Calculated properties

According to r2SCAN ΔSCF on r2SCAN+rVV10 geometries, a C atom (bonded to 2 H, N and C; C-N 1.39 Å, C-C 1.51 Å) of intact adsorbed SiH3(NEt2) on Ir(111) surface with a 1/4 ML (2×2) oxygen overlayer in fcc hollow sites (areal coverage of 0.98 per square nanometer) (remark: its lab check passed, but had no case like this; at best metastable, as a reacted form is lower) has a C 1s core-level binding energy relative to EF (calibrated against one experimental peak) of 284.84 eV. At the HSE06 level, N on O's site next to interstitial Na in α-quartz SiO2 (P3221) (in its lowest form at each charge) (remark: not checked against measurements) shows a change in defect formation energy at -1.5% volumetric strain under hydrostatic deformation, charge state 0 of 70 meV, a change in defect formation energy at +1.5% volumetric strain under hydrostatic deformation, charge state 0 of -65 meV, a change in defect formation energy at -2% biaxial strain in the (001) plane for charge state 0 of 234 meV, a change in defect formation energy at +2% biaxial strain in the (001) plane for charge state 0 of -204 meV, a ΔE_form (-1% strain, uniaxial stress ∥ [100], q = 0, most stable orientation) of 16 meV and a ΔE_form (+1% strain, uniaxial stress ∥ [100], q = 0, most stable orientation) of -80 meV. At the r2SCAN+rVV10 level, a surface O atom (bonded to H and Al, and to W of the adsorbate; donating 2 H bonds to O; 0.7 Å above the adsorbate-free surface's top heavy atom) beside intact adsorbed WOCl4 on hydroxylated α-Al2O3(0001) slab carrying 15.3 bridging OH groups per square nanometer of surface (areal coverage of 0.73 per square nanometer) (remark: a bond of the surface opens) shows a d(O–H) of 0.99 Å, a d(O–Al) of 2.16 Å, an O–W bond length to the adsorbate of 2.01 Å and a shortest H···acceptor distance for H-bonds donated to O of 1.92 Å. At the PBEsol ΔSCF on r2SCAN+rVV10 geometries level, a Ge atom (bonded to 4 Cl) of intact adsorbed GeCl4 on 0.25 ML O(hcp)/Ru(0001)-(2×2) (areal coverage of 0.99 per square nanometer) (remark: not checked against measurements; a 3p hole stands in for the 3d one; at best metastable, as a reacted form is lower) shows a XPS chemical shift of Ge 3d5/2 vs. Ge bonded to 4 Cl in GeCl4(g) (adsorbate-free surface work function added) of -2.72 eV. At the r2SCAN+rVV10 level, HfO2 (polar orthorhombic Pca2₁) doped with Mg on 6.25% of the cation sublattice and charge-balanced by vacancies on 3.12% of O sites (-2% biaxial strain relative to the polar phase's (001) plane, lowest-energy orientation for this phase, one Hf30Mg2O62 SQS cell) (remark: not checked against measurements) shows a smallest pseudocubic lattice constant of 4.923 Å, an intermediate axis length of the pseudocubic unit cell of 5.100 Å and a long-axis lattice parameter of the pseudocubic cell of 5.235 Å. According to HSE06 on r2SCAN geometries, a Zn atom (neighbours O at 1.96, 2.00, 2.12 and 2.20 Å; H at 1.88 Å; nearest metal Zn at 2.74 Å; 1.88 Å from the defect) at an O vacancy holding one H (charge 0; as H on metal; the missing O was bonded to 4 Zn; nearest metals Zn at 1.9 Å, Zn at 1.9 Å, Zn at 2.2 Å, Zn at 2.7 Å and Zn at 2.9 Å) in amorphous Ga-Zn mixed oxide with a molar Ga-to-Zn ratio of 1:5 (remark: a learned potential made the glass; it may ionize in a larger cell; this form is never the stable one in HSE06) has an integrated s spin density within the atom's PAW sphere of 0.005 electrons, a p-electron spin moment of the atom within its PAW sphere of 0.005 electrons and a d-orbital spin population in the atom's PAW sphere of 0.002 electrons. According to r2SCAN ΔSCF on r2SCAN+rVV10 geometries, a surface Si atom (bonded to 3 Si, and to Ga of the adsorbate; 1.1 Å below the adsorbate-free surface's top heavy atom) beside reacted GaMe3 (split into C2H6Ga (on Si) and CH3 (on Si)) on unpassivated Si(111) surface in the 2×2 adatom–rest-atom structure (areal coverage of 0.65 per square nanometer) (remark: its lab check passed, but had no case like this; the real surface's full reconstruction is left out; other products may be lower) has a BE(Si 2p3/2) relative to E_vac of the surface prior to adsorption (single-line experimental calibration) of 103.89 eV, a Si 2p3/2 BE shift from the substrate signal of -0.18 eV, an initial-state component of the Si 2p3/2 binding energy shift with respect to the substrate line of -0.29 eV and a ΔBE_final(Si 2p3/2) vs. substrate peak of 0.11 eV. At the harmonic transition-state theory on optB88-vdW//rev-vdW-DF2 level, the reaction Rh(acac)(cod)* → Rh(cod)* + acac* on Rh(111) precovered with 2.5 CH3 per nm² (1.57 nm² cell, acac: acetylacetonate, cod: 1,5-cyclooctadiene) (remark: the same calculation in rev-vdW-DF2 missed its lab check on clean surfaces' barriers; the layer rearranges into a higher form than its reference, and a lower one may exist; the search may have missed a lower arrangement of the layer; any barrier to entering the layer is left out; DFT didn't follow the whole path; may be too fast, as any rise to the separated fragments isn't counted) shows a log10(sr) at 300 °C, with sr the reactive sticking coefficient without blocking by the layer of 0.0.